an extra He atom in amorphous Ti42Si8N50, in one cell, at the highest saddle of the easiest endless path, with nearby atoms Ti 1.88, Ti 1.96, Ti 2.07 Å away, without zero-point energy
functional: r2SCAN meta-GGA
remark: not checked against measurements; for H in metallic glasses such barriers are mostly above the measured ones; a learned potential made the glass
solution energy plus diffusion barrier per atom, from He gas: 2.99 eV
E_a,diff: 2.51 eV

an extra O atom in amorphous Ti42C17N41, mean over cells, without zero-point energy
functional: RPBE on rescaled r²SCAN geometries
remark: not checked against measurements; an unconverged hop may be higher; a cell of the glass isn't fully settled; the settled glass's own saddles weren't calculated, which makes the barrier unsure; for H in metallic glasses such barriers are mostly above the measured ones; a learned potential made the glass
activation energy of permeability (per atom, from triplet-state O2 gas): -0.29 eV

added oxygen atom in amorphous TaB2, in one cell, at the highest saddle of the easiest endless path, with nearby atoms Ta 1.98, Ta 2.00, Ta 2.04, B 2.07, B 2.10 Å away, without zero-point energy
functional: RPBE on rescaled r²SCAN geometries
remark: not checked against measurements; a saddle's energy may be too low, if the glass itself settled; for H in metallic glasses such barriers are mostly above the measured ones; a learned potential made the glass
activation energy of permeability (per atom, from triplet-state O2 gas): 0.93 eV

added chlorine atom in amorphous Mo2C, no ZPVE, mean of per-cell values
functional: RPBE on rescaled r²SCAN geometries
remark: not checked against measurements; an unconverged hop may be higher; for H in metallic glasses such barriers are mostly above the measured ones; a learned potential made the glass
E_a for permeation from Cl2(g) per atom: 4.56 eV

added hydrogen atom in amorphous W36Si14N50, in one cell, at the highest saddle of the easiest endless path, with nearby atoms Si 1.63, W 1.76, N 2.09 Å away, without zero-point energy
functional: PBEsol on rescaled r²SCAN geometries
remark: not checked against measurements; for H in metallic glasses such barriers are mostly above the measured ones; a learned potential made the glass
E_a for permeation from H2(g) per atom: 1.00 eV
E_a,diff: 1.52 eV

an extra S atom in amorphous Ta2N, in one cell, at the highest saddle of the easiest endless path, with nearby atoms Ta 2.25, Ta 2.34, Ta 2.38, Ta 2.44, Ta 2.53, Ta 2.78 Å away, without zero-point energy
functional: RPBE on rescaled r²SCAN geometries
remark: not checked against measurements; an unconverged hop may be higher; for H in metallic glasses such barriers are mostly above the measured ones; a learned potential made the glass
activation energy of permeability (per atom, from triplet-state S2 gas): 1.07 eV

an extra B atom in amorphous WN, in one cell, at the highest saddle of the easiest endless path, with nearby atoms N 1.43, W 2.11, W 2.43, W 2.55, W 2.59, W 2.69 Å away, without zero-point energy
functional: PBEsol on rescaled r²SCAN geometries
remark: not checked against measurements; one hop may have a higher saddle; an unconverged hop may be higher; for H in metallic glasses such barriers are mostly above the measured ones; a learned potential made the glass
effective permeation barrier per atom, relative to α-rhombohedral B: 1.74 eV

an extra N atom in amorphous TiN, in one cell, at the highest saddle of the easiest endless path, with nearby atoms N 1.40, Ti 2.01, Ti 2.04, Ti 2.54 Å away, without zero-point energy
functional: PBEsol on rescaled r²SCAN geometries
remark: not checked against measurements; exchange with the host's own atoms wasn't searched, and may be easier; for H in metallic glasses such barriers are mostly above the measured ones; a learned potential made the glass
E_a for permeation from N2(g) per atom: 1.38 eV
E_a,diff: 3.47 eV